Simulation summary

## aqueous cleavage of the Ga-O bond of Ga(OH)2(H2O)-OZn(OH)(H2O)2 (a cluster model of an oxide of In, Ga, Zn or Sn, such as IGZO or ITO) by HF2⁻, 3 additional explicit waters, etchant concentration 1 mol/L, via initial coordination of the entering group to the metal
ωB97M-V/SMD//B3LYP-D4 results
remark: this method missed its lab check; the metal has fewer neighbors than in many solids, so may react far more easily than its film; the metal may hold too few waters; ωB97M-V's barriers on metals are below measured ones; forms with a further bridge, which can be much lower, were left out
gas-phase electronic energy component of the Gibbs free energy of activation at 25 °C: 37.0 kJ/mol
continuum solvation term of the activation Gibbs energy ΔG‡ at 25 °C: -2.1 kJ/mol
ZPE correction to the activation free energy at 25 °C: -4.1 kJ/mol
ΔH‡_thermal (25 °C, excl. ZPE): 0.1 kJ/mol
activation entropy term −TΔS‡ at 25 °C: -2.6 kJ/mol

## hydrolytic Si–N scission mediated by aqueous H3PO4 in a Si(NHSiH3)2(NH2)-NHSiH3 cluster representing silicon nitride, 3 additional explicit water molecules, 1 M etchant, associative mechanism
ωB97M-V/SMD//B3LYP-D4 results
remark: this method missed its lab check; probably overstates the barrier, as another protonated group would leave first; another path, with a much lower barrier, may be taken instead; ωB97M-V's Si-N barriers are far below those from measured etch rates
gas-phase electronic energy component of the Gibbs free energy of activation at 25 °C: 88.4 kJ/mol
continuum solvation term of the activation Gibbs energy ΔG‡ at 25 °C: -32.1 kJ/mol
ZPE correction to the activation free energy at 25 °C: -4.3 kJ/mol
ΔH‡_thermal (25 °C, excl. ZPE): -0.5 kJ/mol
activation entropy term −TΔS‡ at 25 °C: 0.5 kJ/mol

## Si–Ge bond oxidation by peracetic acid in water (Si(GeH3)2(OH)–GeH3 cluster model of SiGe), microsolvated by 3 additional H2O, c(etchant) = 1 mol/L, oxidation in multiple steps
ωB97M-V/SMD//B3LYP-D4 results
remark: this method missed its lab check; ωB97M-V's barriers for Ge and SiGe are far above those from measured etch rates
gas-phase electronic energy component of the Gibbs free energy of activation at 25 °C: 18.9 kJ/mol
continuum solvation term of the activation Gibbs energy ΔG‡ at 25 °C: 4.5 kJ/mol
ZPE correction to the activation free energy at 25 °C: 3.9 kJ/mol
ΔH‡_thermal (25 °C, excl. ZPE): -2.5 kJ/mol
activation entropy term −TΔS‡ at 25 °C: 63.1 kJ/mol

## the aqueous cleavage of the Si-F bond of SiH2(SiH3)-F (a cluster model of silicon after a halogen's etch) by acid hydrolysis with H3O⁺, 3 further explicit waters, etchant at 1 mol/L, associative path
ωB97M-V/SMD//B3LYP-D4 results
remark: this method missed its lab check; probably too high, as the hydronium must stay beside the bond
gas-phase electronic energy component of the Gibbs free energy of activation at 25 °C: 26.3 kJ/mol
continuum solvation term of the activation Gibbs energy ΔG‡ at 25 °C: -1.5 kJ/mol
ZPE correction to the activation free energy at 25 °C: 0.4 kJ/mol
ΔH‡_thermal (25 °C, excl. ZPE): 0.0 kJ/mol
activation entropy term −TΔS‡ at 25 °C: 47.2 kJ/mol

## HF-assisted H2O2 oxidation of the Si-Si bond of the Si model cluster Si(SiH3)(OH)2-SiH3 in aqueous solution, microsolvated by 3 additional waters, 1 M etchant with its components preassociated, oxidation via a stepwise route
ωB97M-V/SMD//B3LYP-D4 results
remark: this method missed its lab check
gas-phase electronic energy component of the Gibbs free energy of activation at 25 °C: 19.5 kJ/mol
continuum solvation term of the activation Gibbs energy ΔG‡ at 25 °C: 15.2 kJ/mol
ZPE correction to the activation free energy at 25 °C: -0.4 kJ/mol
ΔH‡_thermal (25 °C, excl. ZPE): -1.7 kJ/mol
activation entropy term −TΔS‡ at 25 °C: 56.8 kJ/mol

## F⁻-induced Zr–N scission under aqueous conditions in the ZrF3-NHZr(OH)3 cluster model of an oxidized zirconium nitride surface, 3 additional explicit waters, etchant concentration 1 mol/L, via initial coordination of the entering group to the metal
ωB97M-V/SMD//B3LYP-D4 results
remark: this method missed its lab check; the metal has fewer neighbors than in many solids, so may react far more easily than its film; the metal may hold too few waters; ωB97M-V's barriers on metals are below measured ones; forms with a further bridge, which can be much lower, were left out
gas-phase electronic energy component of the Gibbs free energy of activation at 25 °C: 76.4 kJ/mol
continuum solvation term of the activation Gibbs energy ΔG‡ at 25 °C: -3.8 kJ/mol
ZPE correction to the activation free energy at 25 °C: 4.4 kJ/mol
ΔH‡_thermal (25 °C, excl. ZPE): -6.1 kJ/mol
activation entropy term −TΔS‡ at 25 °C: 13.0 kJ/mol

## the aqueous cleavage of the Nb-N bond of NbO(OH)2-NHNbO(OH)2 (a cluster model of the oxidised surface of a nitride of Nb) by H3PO4, 3 further explicit waters, etchant at 1 mol/L, a path on which the metal first binds the new group
ωB97M-V/SMD//B3LYP-D4 results
remark: this method missed its lab check; another path, with a much lower barrier, may be taken instead; the metal has fewer neighbors than in many solids, so may react far more easily than its film; the metal may hold too few waters; ωB97M-V's barriers on metals are below measured ones; forms with a further bridge, which can be much lower, were left out
gas-phase electronic energy component of the Gibbs free energy of activation at 25 °C: 183.7 kJ/mol
continuum solvation term of the activation Gibbs energy ΔG‡ at 25 °C: -170.6 kJ/mol
ZPE correction to the activation free energy at 25 °C: 3.4 kJ/mol
ΔH‡_thermal (25 °C, excl. ZPE): -1.4 kJ/mol
activation entropy term −TΔS‡ at 25 °C: 3.2 kJ/mol

## the aqueous cleavage of the Si-N bond of SiH(OH)2-NHSiH3 (a cluster model of silicon nitride) by F⁻, 3 further explicit waters, etchant at 1 mol/L, associative path
ωB97M-V/SMD//B3LYP-D4 results
remark: this method missed its lab check; ωB97M-V's Si-N barriers are far below those from measured etch rates
gas-phase electronic energy component of the Gibbs free energy of activation at 25 °C: -69.1 kJ/mol
continuum solvation term of the activation Gibbs energy ΔG‡ at 25 °C: 58.1 kJ/mol
ZPE correction to the activation free energy at 25 °C: 10.0 kJ/mol
ΔH‡_thermal (25 °C, excl. ZPE): -8.7 kJ/mol
activation entropy term −TΔS‡ at 25 °C: 73.9 kJ/mol

## Ga-O bond-breaking step in the aqueous HF etching of In, Ga, Zn or Sn oxide (e.g. IGZO or ITO, modeled by the Ga(OH)2(H2O)-OIn(OH)2(H2O) cluster), 3 additional explicit waters, etchant concentration 1 mol/L, via initial coordination of the entering group to the metal
ωB97M-V/SMD//B3LYP-D4 results
remark: this method missed its lab check; the metal has fewer neighbors than in many solids, so may react far more easily than its film; the metal may hold too few waters; ωB97M-V's barriers on metals are below measured ones; forms with a further bridge, which can be much lower, were left out
gas-phase electronic energy component of the Gibbs free energy of activation at 25 °C: 78.9 kJ/mol
continuum solvation term of the activation Gibbs energy ΔG‡ at 25 °C: -48.8 kJ/mol
ZPE correction to the activation free energy at 25 °C: -2.5 kJ/mol
ΔH‡_thermal (25 °C, excl. ZPE): 1.0 kJ/mol
activation entropy term −TΔS‡ at 25 °C: -1.6 kJ/mol

## splitting of SiF3–CH3 (a cluster mimicking low-k organosilica) at the Si–C bond by HF under aqueous conditions, 1 further explicit water, etchant at 1 mol/L, associative path
ωB97M-V/SMD//B3LYP-D4 results
remark: this method missed its lab check
gas-phase electronic energy component of the Gibbs free energy of activation at 25 °C: 161.1 kJ/mol
continuum solvation term of the activation Gibbs energy ΔG‡ at 25 °C: -57.6 kJ/mol
ZPE correction to the activation free energy at 25 °C: -1.1 kJ/mol
ΔH‡_thermal (25 °C, excl. ZPE): -0.8 kJ/mol
activation entropy term −TΔS‡ at 25 °C: 44.2 kJ/mol

## HF-promoted aqueous-phase hydrolysis of the Si-Ge linkage in the Si(GeH3)(OH)2-GeH3 cluster representing SiGe, with 3 extra water molecules treated explicitly, 1 mol L⁻¹ etchant, direct pathway involving no adduct
ωB97M-V/SMD//B3LYP-D4 results
remark: this method missed its lab check; ωB97M-V's barriers for Ge and SiGe are far above those from measured etch rates
gas-phase electronic energy component of the Gibbs free energy of activation at 25 °C: 32.4 kJ/mol
continuum solvation term of the activation Gibbs energy ΔG‡ at 25 °C: -8.5 kJ/mol
ZPE correction to the activation free energy at 25 °C: 4.6 kJ/mol
ΔH‡_thermal (25 °C, excl. ZPE): -3.9 kJ/mol
activation entropy term −TΔS‡ at 25 °C: 61.2 kJ/mol

## breaking of the In-O bond in a cluster model of In2O3, In(OH)F(H2O)-OIn(OH)2(H2O), on reaction with HF in the aqueous phase, 3 additional explicit waters, etchant concentration 1 mol/L, via initial coordination of the entering group to the metal
ωB97M-V/SMD//B3LYP-D4 results
remark: this method missed its lab check; the metal has fewer neighbors than in many solids, so may react far more easily than its film; the metal may hold too few waters; ωB97M-V's barriers on metals are below measured ones; forms with a further bridge, which can be much lower, were left out
gas-phase electronic energy component of the Gibbs free energy of activation at 25 °C: 28.3 kJ/mol
continuum solvation term of the activation Gibbs energy ΔG‡ at 25 °C: 13.4 kJ/mol
ZPE correction to the activation free energy at 25 °C: -0.4 kJ/mol
ΔH‡_thermal (25 °C, excl. ZPE): -4.0 kJ/mol
activation entropy term −TΔS‡ at 25 °C: 7.8 kJ/mol